First-principles data

At the r2SCAN+U level, rhombohedral barium nickelate [R-3m] shows a bulk modulus of 107 GPa.